Simulation summary

We ran RPBE on r2SCAN geometries on an added Cr atom in NiSi (Pnma) (having taken the site of one Ni, which it pushed off) and found that its μ(Cr) is 1.28 μ_B.
We ran r2SCAN+rVV10 on the ligand transfer F* + Ga(CH3)3 → CH3* + GaF(CH3)2, which hands CH3 to a top Hf atom (originally bonded to 6 F) on HfF4(100) (1.52 nm² cell) and found that its product-state length of the new C-Hf bond is 2.16 Å.
We ran rev-vdW-DF2//r2SCAN+rVV10 on GaN(10-10), with one OH on each top Ga and one H on each top N, after adsorbing 1.0 HF per nm² (0.99 nm² cell) (remark: a rebuilt layer, which a real surface needn't reach) and found that its change in vacuum level on surface modification, aligned to the potential in the slab interior is 0.06 eV.
When the band of the Mo-Cl stretch of Cl bonded to Mo (one mode per cell) at the reacting site before the step MoO2Cl* → MoO2* + Cl* (earlier: MoO2Cl2 dissociates at its bond to Cl) on bare Ge(100), with buckled dimers (p(2×2)) (1.3 nm² cell) is calculated with r2SCAN+rVV10, the mean length of the bonds involved in the stretch is 2.260 Å and the Cartesian interatomic force constant along the bond is 14.1 eV/Å².